Simulation summary

| formula | symmetry | case | functional | result | expt. |
|---|---|---|---|---|---|
| PbRbP | No. 186 | - | rSCAN | mean electron mass 0.19 electron masses | - |
| CuLiRbAs | No. 11 | - | hybrid DFT (HSE06) | lattice constant a 6.329 Å; lattice constant b 4.978 Å; lattice constant c 6.613 Å; density 3.687 g/cm³; mean distance to the nearest neighbour 2.687 Å; β of the conventional cell 93.55 ° | - |
| hcp Ar | No. 194 | - | vdW-DF3-opt2 | elastic constant C13 1.84 GPa; elastic constant C33 8.50 GPa; elastic constant C44 1.91 GPa; Poisson's ratio (Hill average) 0.269 | Ar (solid, Fm-3m): Poisson's ratio = 0.25 (0 K, sonic) |
| Ca4Sb2S | No. 139 | - | r²SCAN+SOC | volume 30.9 Å³ per atom | - |
| Cs2LaInI6 | P4/mmm | - | DFT (r2SCAN) | energy of formation -1.62 eV per atom | - |
| C6H16B2Cl4N2 | P-1 | +4.5% biaxial strain in the (001) plane | r²SCAN+D3(BJ) | mean electron mass 1.13 electron masses | - |
| Pt2SnSSe5 | No. 156 | -1.2% biaxial strain in the (0001) plane | r²SCAN+D3(BJ) | volume 22.2 Å³ per atom | - |
| Ti3HfN2 | No. 99 | +1.5% uniaxial strain along [001] | DFT (r2SCAN) | density of states within about 0.2 eV of the Fermi level 0.453 states/eV per atom; energy relative to the unstrained cell 2.043 meV/atom; uniaxial stress, positive in tension 3.236 GPa | - |